Compound & Space group & System & Functional & Remark & Result & experiment \\
\hline
beta-Ge3N4 & P63/m & +1.2% shear strain between [1-100] and [11-20] & r²SCAN & doubtful: two programs disagree under PBEsol & reciprocal of the direction-averaged inverse hole effective mass 5.745 m₀ & - \\
LaCuOSe (lanthanum copper oxyselenide) & P4/nmm & - & PBEsol & - & reciprocal of the direction-averaged inverse hole effective mass 0.536 m₀ & LaCuOSe (P4/nmm): hole mass = 1.6 m_e (1.7e+21 carriers per cm³, 298 K, Mg-doped, degenerate p-type, epitaxial film, free-carrier absorption) \\
Ag2HfSO6 & Fm-3m & under 7.5 GPa pressure & HLE17 & - & reciprocal of the direction-averaged inverse hole effective mass 2.256 m₀ & - \\
Mg6SSeTe4 & P3m1 & - & mBEEF & - & reciprocal of the direction-averaged inverse hole effective mass 0.659 m₀ & - \\
Li3La3Pd2PtSi3 & Imm2 & - & AM05 & doubtful: the gap is so narrow that the bands may be inverted & reciprocal of the direction-averaged inverse hole effective mass 0.397 m₀ & - \\
BaMg2Si2O7 & C2/c & - & r2SCAN+D3(BJ)-ATM+SOC & doubtful & reciprocal of the direction-averaged inverse hole effective mass 6.225 m₀ & - \\
MgCN2 (magnesium cyanamide) & R-3m & (11-20) in-plane biaxial strain of -1.5%, no out-of-plane cell relaxation & r²SCAN & - & reciprocal of the direction-averaged inverse hole effective mass 1.159 m₀; elastic strain energy 5.342 meV/atom; mean in-plane stress σ_∥ (positive = tensile) -5.434 GPa & - \\
Na2CaSiSe4 & I-42m & - & r²SCAN & - & reciprocal of the direction-averaged inverse hole effective mass 0.888 m₀ & - \\
Na2YBiO4 & P2/m & - & PBEsol & - & reciprocal of the direction-averaged inverse hole effective mass 1.007 m₀; isotropic shear modulus μ (Hill approximation) 46.91 GPa; VRH-averaged elastic modulus E 118.0 GPa; Poisson's ratio ν_H in the Hill approximation 0.258; isotropic aggregate V_P 4.933 km s⁻¹ & - \\
CdI2-type silicon disulfide & - & under 8 GPa pressure & LDA & - & reciprocal of the direction-averaged inverse hole effective mass 0.438 m₀ & - \\
NaInP & P-1 & - & PBEsol & doubtful: the gap is so narrow that the bands may be inverted & reciprocal of the direction-averaged inverse hole effective mass 0.291 m₀ & - \\
MgAs4O8 & P-1 & - & WC & doubtful & reciprocal of the direction-averaged inverse hole effective mass 1.456 m₀ & - \\
C6H14O5 & C2 & under 1.5 GPa pressure & mBEEF & - & reciprocal of the direction-averaged inverse hole effective mass 2.235 m₀ & - \\
C6H5BrN2 & P-1 & - & LDA & doubtful & reciprocal of the direction-averaged inverse hole effective mass 3.656 m₀ & - \\
Li2MoSe4 & Fd-3m & - & r²SCAN & - & reciprocal of the direction-averaged inverse hole effective mass 0.450 m₀ & - \\
Y3TaO7 & Cmcm & - & r²SCAN & - & reciprocal of the direction-averaged inverse hole effective mass 1.733 m₀ & - \\